First-principles data

Calculations on indium vacancy with 2 incorporated hydrogen atoms near the interface of amorphous HfO2 on amorphous In2O3 (0.8 Å into the a-In2O3 from interface 1) with HSE06 hybrid DFT (remark: one site in one model; not checked against measurements) yield a dissociation energy into 2 separate interstitial H atoms 4.9 Å into amorphous In2O3 (positive if bound), Fermi level at the conduction band minimum of amorphous In2O3 of 0.43 eV.